{"compound": "amorphous HfO2 with 6.7×10¹⁴ OH/cm²", "system": "reaction C3H9OSi* + H* → C3H10OSi at a full inhibitor layer of (diethylamino)trimethylsilane (bound by SiMe3(NEt2) + H* → SiC3H9* + C4H11N; 2.5 per nm²), A = 1.19 nm² per cell", "method": "transition-state theory on HSE06-D3(BJ)//r2SCAN+rVV10", "remark": "r2SCAN+rVV10 missed its lab check on layers' densities and losses; one patch of a glass that a learned potential made", "forward activation energy from the Arrhenius equation at 250 °C [eV]": 1.18, "lg(k_forward/s⁻¹) at 250 °C": 2.3, "base-10 logarithm of the reverse rate coefficient in s⁻¹ at 250 °C": 12.0, "Arrhenius activation energy of the gaseous product's desorption step, 250 °C [eV]": 0.86, "common logarithm of k_des in s⁻¹ for the volatile product at 250 °C": 9.7}
{"compound": "amorphous SiO2 with 4.1 OH per nm²", "system": "reaction C8H11O2Si* + H* → C6H6 + C2H6O2Si* at a full inhibitor layer of trimethoxy(phenyl)silane (bound by SiPh(OMe)3 + H* → SiC8H11O2* + CH4O; 2.1 per nm²), 1.45 nm² cell", "method": "transition-state theory on HSE06-D3(BJ)//r2SCAN+rVV10", "remark": "r2SCAN+rVV10 missed its lab check on layers' densities and losses; one patch of a glass that a learned potential made; the slab has a lower form", "forward activation energy from the Arrhenius equation at 250 °C [eV]": 1.92, "lg(k_forward/s⁻¹) at 250 °C": -6.0, "base-10 logarithm of the reverse rate coefficient in s⁻¹ at 250 °C": -15.4, "Arrhenius activation energy of the gaseous product's desorption step, 250 °C [eV]": 0.40, "common logarithm of k_des in s⁻¹ for the volatile product at 250 °C": 11.1}